DFT results

We ran WC on NiCo$_3$Si$_8$ (Cmmm) (+1.6% equibiaxial strain in (010)) and found that its DOS within ~0.4 eV of E$_F$ is 0.280 states/eV per atom.
When WSn$_2$TaS$_8$ (P3m1) is calculated with LDA, the DOS within ~0.4 eV of E$_F$ is 0.253 states/eV per atom.
When Hf$_3$Ni$_2$Si$_3$ (Cmcm) (+1% equibiaxial strain in (001)) is calculated with optB88-vdW, the DOS within ~0.4 eV of E$_F$ is 0.466 states/eV per atom.
When GaSb (Pmmn) is calculated with PBEsol, the DOS within ~0.4 eV of E$_F$ is 0.487 states/eV per atom.
We ran GFN1-xTB (tight binding) on Si$_6$CGe$_5$ (P3m1) (under biaxial strain of +1.6% in the (0001) plane, other dimensions fixed) and found that its DOS within ~0.4 eV of E$_F$ is 0.098 states/eV per atom, its energy relative to the unstrained structure is 7.427 meV/atom and its avg. in-plane stress (+ = tension) is 3.399 GPa.
When AuAg2Cu2In7 (P2) is calculated with PBEsol, the DOS within ~0.4 eV of E$_F$ is 0.357 states/eV per atom.
We ran PBE on CoAl (P$\bar{3}$m1) (at the lattice parameters of CoFe) and found that its DOS within ~0.4 eV of E$_F$ is 0.825 states/eV per atom and its largest local spin magnetic moment μ$_{spin}$ is 0.855 μ_B.
We ran PBEsol on Hf$_3$Nb$_5$N$_8$ (Fmm2) (+3% equibiaxial strain in (001)) (remark: doubtful: the average over energy may be far from the value at the Fermi level itself, and can even change the other way) and found that its DOS within ~0.4 eV of E$_F$ is 0.336 states/eV per atom.
When Nb$_3$MoO$_8$ (Cmmm) (-1% equibiaxial strain in (100)) is calculated with PBEsol, the DOS within ~0.4 eV of E$_F$ is 0.456 states/eV per atom, the spin polarization near the Fermi level is 0.69 % and the largest local spin magnetic moment μ$_{spin}$ is 0.683 μ_B.
As measured, MnPt3 (Cu3Au type, Pm-3m) has an ordered moment of 3.64 μB (for Mn). When MnPt$_3$ (P4/mmm) is calculated with vdW-DF2 (remark: not the ground state), the DOS within ~0.4 eV of E$_F$ is 0.881 states/eV per atom and the largest local spin magnetic moment μ$_{spin}$ is 3.915 μ_B.
When Ni$_2$AuSn (Fm$\bar{3}$m) is calculated with r2SCAN, the DOS within ~0.4 eV of E$_F$ is 0.509 states/eV per atom.
When NbWMo$_2$S$_8$ (Imm2) is calculated with r2SCAN (remark: doubtful), the DOS within ~0.4 eV of E$_F$ is 0.219 states/eV per atom.
We ran r2SCAN on Ge3Si5C4 (Pm) (+1.6% biaxial strain in the (100) plane) and found that its DOS within ~0.4 eV of E$_F$ is 0.152 states/eV per atom and its avg. in-plane stress (+ = tension) is 3.127 GPa.
We ran LDA on HfZr2TaSe8 (P2/m) and found that its DOS within ~0.4 eV of E$_F$ is 0.292 states/eV per atom.
When W$_4$CoP (P4/mcc) is calculated with PBE, the DOS within ~0.4 eV of E$_F$ is 0.506 states/eV per atom.
We ran rSCAN on lacunar spinel Mo$_4$AlS$_8$ (F$\bar{4}$3m) (P = 4.5 GPa) and found that its DOS within ~0.4 eV of E$_F$ is 0.447 states/eV per atom, its spin polarization near the Fermi level is -23.90 % and its largest local spin magnetic moment μ$_{spin}$ is 0.198 μ_B.